DFT results

monoclinic Sc2InAlN4 (space group C2/m) by PET-OMat-S+D3(BJ) (machine-learned potential) => atomic volume 11 A^3/atom